Simulation summary

r2SCAN+rVV10 predicts that Tl$_{2}$Ag$_{2}$ThTe$_{4}$ [No. 12] has an electron density of states mass of 0.81 m_e, an effective density of conduction states at 300 K of 1.8e+19 per cm³, a distance to the next conduction band of 0.73 eV, a hole mass of 1.1 m_e, a hole density of states mass of 1.3 m_e and an effective density of valence states at 300 K of 3.6e+19 per cm³.

r²SCAN predicts that La$_{2}$NCl$_{2}$F [No. 72] has an electron density of states mass of 0.75 m_e, an effective density of conduction states at 300 K of 1.6e+19 per cm³, a distance to the next conduction band of 0.89 eV, a hole mass of 2.7 m_e, a hole density of states mass of 7.1 m_e and an effective density of valence states at 300 K of 4.7e+20 per cm³.

r²SCAN predicts that Ca$_{5}$N$_{2}$S$_{2}$ [No. 12] has an electron density of states mass of 0.41 m_e, an effective density of conduction states at 300 K of 6.6e+18 per cm³, a distance to the next conduction band of 0.91 eV, a hole mass of 2.2 m_e, a hole density of states mass of 2.4 m_e and an effective density of valence states at 300 K of 9.6e+19 per cm³.

r²SCAN gives Th(AsO$_{4}$)F [No. 12] an electron density of states mass of 1.3 m_e, an effective density of conduction states at 300 K of 3.5e+19 per cm³, a distance to the next conduction band of 0.64 eV, a hole mass of 3.6 m_e, a hole density of states mass of 4.3 m_e and an effective density of valence states at 300 K of 2.2e+20 per cm³.

r²SCAN predicts that Ba3Ti3O6(BO3)2 [P-62m] has an electron density of states mass of 1.5 m_e, an effective density of conduction states at 300 K of 4.4e+19 per cm³, a distance to the next conduction band of 0.40 eV, a hole mass of 5.4 m_e, a hole density of states mass of 9.4 m_e and an effective density of valence states at 300 K of 7.2e+20 per cm³.

r²SCAN gives Hf$_{3}$O$_{3}$N$_{2}$ [No. 8] an electron density of states mass of 1.7 m_e, an effective density of conduction states at 300 K of 5.8e+19 per cm³, a distance to the next conduction band of 0.04 eV, a hole mass of 1.5 m_e, a hole density of states mass of 6.0 m_e and an effective density of valence states at 300 K of 3.7e+20 per cm³.

r²SCAN predicts that RbPbPaO$_{5}$ [No. 15] has an electron density of states mass of 0.95 m_e, an effective density of conduction states at 300 K of 2.3e+19 per cm³, a distance to the next conduction band of 0.78 eV, a hole mass of 1.6 m_e, a hole density of states mass of 2.9 m_e and an effective density of valence states at 300 K of 1.2e+20 per cm³.

r2SCAN+rVV10 gives CsKEu$_{2}$I$_{6}$ [No. 38] an electron density of states mass of 0.47 m_e, an effective density of conduction states at 300 K of 8e+18 per cm³, a distance to the next conduction band of its spin of 0.08 eV, a distance to the conduction bottom of the other spin of 0.33 eV, a hole mass of 24 m_e and a hole density of states mass of 14 m_e.

r2SCAN+rVV10 gives Rb$_{2}$AsP$_{2}$ [No. 69] an electron density of states mass of 1.2 m_e, an effective density of conduction states at 300 K of 3.1e+19 per cm³, a distance to the next conduction band of 0.19 eV, a hole mass of 0.79 m_e, a hole density of states mass of 0.82 m_e and an effective density of valence states at 300 K of 1.9e+19 per cm³.

r²SCAN predicts that Zn$_{3}$In$_{2}$O$_{6}$ [No. 1] has an electron density of states mass of 0.20 m_e, an effective density of conduction states at 300 K of 2.2e+18 per cm³, a distance to the next conduction band of 1.35 eV, a hole mass of 2.2 m_e, a hole density of states mass of 3.9 m_e and an effective density of valence states at 300 K of 1.9e+20 per cm³.

r2SCAN+rVV10 predicts that C$_{14}$H$_{9}$Cl$_{3}$N$_{2}$ [No. 2] has an electron density of states mass of 11 m_e, an effective density of conduction states at 300 K of 9.3e+20 per cm³, a distance to the next conduction band of 0.08 eV, a hole mass of 7.4 m_e, a hole density of states mass of 8.5 m_e and an effective density of valence states at 300 K of 6.2e+20 per cm³.

r²SCAN gives Na$_{3}$Ce$_{2}$ScS$_{6}$ [No. 12] an electron density of states mass of 0.94 m_e, an effective density of conduction states at 300 K of 2.3e+19 per cm³, a distance to the next conduction band of its spin of 0.19 eV, a distance to the conduction bottom of the other spin of 0.11 eV, a hole mass of 40 m_e and a hole density of states mass of 14 m_e.

r2SCAN+rVV10 predicts that HgPu$_{2}$Br$_{6}$ [No. 12] has an electron density of states mass of 20 m_e, an effective density of conduction states at 300 K of 2.3e+21 per cm³, a distance to the next conduction band of its spin of 0.04 eV, a hole mass of 3.9 m_e, a hole density of states mass of 2.8 m_e and an effective density of valence states at 300 K of 1.2e+20 per cm³.

r2SCAN+U gives FePO$_{4}$ [No. 186] an electron density of states mass of 6.3 m_e, an effective density of conduction states at 300 K of 4e+20 per cm³, a distance to the next conduction band of its spin of 0.00 eV, a hole mass of 5.5 m_e, a hole density of states mass of 12 m_e and an effective density of valence states at 300 K of 1.1e+21 per cm³.

r2SCAN+rVV10 predicts that BiPuCl$_{6}$ [No. 148] has an electron density of states mass of 4.4 m_e, an effective density of conduction states at 300 K of 2.3e+20 per cm³, a distance to the next conduction band of its spin of 0.00 eV, a distance to the conduction bottom of the other spin of 1.39 eV, a hole density of states mass of 22 m_e and an effective density of valence states at 300 K of 2.7e+21 per cm³.

r2SCAN+rVV10 gives Bi2O2ICl [P4mm] an electron density of states mass of 0.44 m_e, an effective density of conduction states at 300 K of 7.3e+18 per cm³, a distance to the next conduction band of 0.69 eV, a hole mass of 0.78 m_e, a hole density of states mass of 3.2 m_e and an effective density of valence states at 300 K of 1.5e+20 per cm³.

r²SCAN gives Tl4CaU3O12 [Im-3m] an electron density of states mass of 6.8 m_e, an effective density of conduction states at 300 K of 4.4e+20 per cm³, a distance to the next conduction band of 0.00 eV, a hole mass of 0.99 m_e, a hole density of states mass of 2.2 m_e and an effective density of valence states at 300 K of 8.1e+19 per cm³.

r²SCAN predicts that K$_{4}$CdO$_{3}$ [No. 9] has an electron density of states mass of 0.49 m_e, an effective density of conduction states at 300 K of 8.6e+18 per cm³, a distance to the next conduction band of 1.51 eV, a hole mass of 7.8 m_e, a hole density of states mass of 8.4 m_e and an effective density of valence states at 300 K of 6.1e+20 per cm³.

r²SCAN gives Li$_{4}$InSbO$_{6}$ [No. 5] an electron density of states mass of 0.46 m_e, an effective density of conduction states at 300 K of 7.8e+18 per cm³, a distance to the next conduction band of 3.12 eV, a hole mass of 2.5 m_e, a hole density of states mass of 5.4 m_e and an effective density of valence states at 300 K of 3.2e+20 per cm³.

r2SCAN+rVV10 gives Ba$_{5}$Ga$_{4}$Se$_{10}$ [No. 42] an electron density of states mass of 1.1 m_e, an effective density of conduction states at 300 K of 2.9e+19 per cm³, a distance to the next conduction band of 0.27 eV, a hole mass of 1.9 m_e, a hole density of states mass of 3.0 m_e and an effective density of valence states at 300 K of 1.3e+20 per cm³.

r²SCAN predicts that NaCrHfS4 [P2/m] has an electron density of states mass of 2.9 m_e, an effective density of conduction states at 300 K of 1.2e+20 per cm³, a distance to the next conduction band of its spin of 0.00 eV, a hole mass of 0.86 m_e, a hole density of states mass of 1.9 m_e and an effective density of valence states at 300 K of 6.4e+19 per cm³.

r2SCAN+U+rVV10 gives NiIBr [No. 186] an electron density of states mass of 14 m_e, an effective density of conduction states at 300 K of 1.3e+21 per cm³, a distance to the next conduction band of its spin of 0.19 eV, a hole mass of 1.3 m_e, a hole density of states mass of 3.2 m_e and an effective density of valence states at 300 K of 1.4e+20 per cm³.

r²SCAN predicts that Sr$_{2}$PuHfO$_{6}$ [No. 12] has an electron density of states mass of 5.4 m_e, an effective density of conduction states at 300 K of 3.1e+20 per cm³, a distance to the next conduction band of its spin of 0.39 eV, a distance to the conduction bottom of the other spin of 1.06 eV, a hole mass of 8.2 m_e and a hole density of states mass of 8.8 m_e.

r²SCAN predicts that NaFeNbSe$_{3}$ [No. 11] has an electron density of states mass of 1.8 m_e, an effective density of conduction states at 300 K of 5.9e+19 per cm³, a distance to the next conduction band of its spin of 0.09 eV, a hole mass of 1.2 m_e, a hole density of states mass of 4.7 m_e and an effective density of valence states at 300 K of 2.5e+20 per cm³.